- gaseous BBr3(NCMe)⁺, doublet, cation of: (acetonitrile)tribromoboron: ωB97X-D3(BJ) highest Hirshfeld spin population on one Br atom 0.49, Hirshfeld spin population on the acetonitrile ligand 0.00
- sodium–cadmium neutral-atom pair in isolation, lowest electronic state found, classical scattering by the repulsive part of the potential, Na striking Cd at rest, by laboratory energy: scalar-relativistic r²SCAN (remark: not checked against measurements) nuclear stopping cross section (at 120 eV) 122 eV Å², nuclear stopping cross section (at 361 eV) 215 eV Å², nuclear stopping cross section (at 1205 eV) 351 eV Å², nuclear stopping cross section (at 3614 eV) 498 eV Å²
- adsorbate-free Ru(0001), C atom (bonded to 3 H and Si; one of 3 alike) of intact adsorbed SiMe3(NEt2), coverage 0.99 per nm²: RPBE ΔSCF on r²SCAN+rVV10 geometries (remark: not checked against measurements; the hole is probably overscreened in this small cell; a charge-transfer final state, so the main line may lie higher) core-level C 1s binding-energy shift (relative to C bonded to 3 H and Si in gaseous SiMe3(NEt2), after adding the adsorbate-free surface's work function) 0.40 eV
- gaseous Zn(acac)2(OMe2), acac: acetylacetonato: PBE0-D3(BJ) dipole moment 1.45 D, HOMO energy -6.41 eV, theoretical HOMO-LUMO gap 5.37 eV, zero-point energy 805.8 kJ/mol, standard entropy at 298 K 675 J/(mol K), harmonic wavenumber of the strongest infrared band 1652 cm-1
- SiO2 on Si(001), Si dangling bond (backed by three Si, a model of the Pb1 centre) near the interface, 0.6 Å into the Si from interface 2, total charge +1, reaction: Si-H → bare Si + H in a nearby bond: r2SCAN (remark: one path at one site in one model; only H's modes are counted; the same calculation in HSE06 missed its lab check) zero-point correction to the forward barrier (with hydrogen) -0.066 eV, zero-point correction to the forward barrier (with deuterium) -0.047 eV, zero-point correction to the reverse barrier (with hydrogen) -0.065 eV, zero-point correction to the reverse barrier (with deuterium) -0.046 eV, zero-point correction to the reaction energy (with hydrogen) -0.002 eV, zero-point correction to the reaction energy (with deuterium) -0.001 eV
- reaction SiI3N(C(CH3)(NCH3))(CH3)* → SiI2N(C(CH3)(NCH3))(CH3)* + I* on Sc/Si-terminated ScSi(010) (axes c < a < b): optB88-vdW//rev-vdW-DF2 (remark: the same calculation in rev-vdW-DF2 missed its lab check; it probably has a faster way to split; no saddle, as the path falls straight to the products; a reactant or product has no intact minimum; further bonds break past the saddle) energy of the proposed path's top relative to the gas-phase reactant -2.44 eV
- RP Ca3Sn2O7, stress-free, space group Cmc21: r²SCAN+rVV10 (remark: not checked against measurements) mean bond length of Ca 2.382 Å, shortest bond of Ca 2.248 Å, effective coordination number of Ca 5.8, largest displacement of Ca from its ideal site 0.40 Å, mean bond length of Sn 2.066 Å, shortest bond of Sn 2.040 Å
- a-In–Ga–Zn–O with cation ratio In:Ga:Zn = 2:1:3, O atom (bonded to 1 In and 2 Zn; to 2 In and 2 Zn without the defect; 3.47 Å from the defect) at interstitial H (charge +1; as a hydroxyl; nearest metals Zn at 2.3 Å, Zn at 2.4 Å, Ga at 2.5 Å, In at 2.9 Å and In at 2.9 Å): LAK on r²SCAN geometries (remark: such values missed their lab check; a learned potential made the glass; the sign means little, as η is near 1) quadrupole coupling C_Q of ¹⁷O -2.36 MHz